Calculated properties

HSE06 predicts that missing oxygen atom in amorphous In-Zn oxide with an In-to-Zn atomic ratio of 2:1 (avg. of 3 O sites, NN = 4 In) (remark: a learned potential made the glass; probably too shallow; leaves out levels buried in the valence band; some of its traps are shallow in r2SCAN, and may ionise in a larger cell) has an occupied Kohn–Sham defect level relative to the CBM, q = 0 of -0.87 eV.